crystal	system	functional	⟨r(Co–N_ring)⟩ [Å]	mean Co–OH bond distance [Å]	average Co–OH₂ bond length [Å]	number of solute–H···OH₂ hydrogen bonds to the outer waters	no. of H-bonds accepted from outer H₂O
[Co(C3H4N2)(OH)(H2O)4]⁺ in aqueous solution	octahedral, quartet, ligand bound by 1 ring N, protonated at ring N; ligand, in any protonation state: pyrazole	B3LYP-D4/C-PCM with 12 explicit outer waters	2.117	2.041	2.196	9	5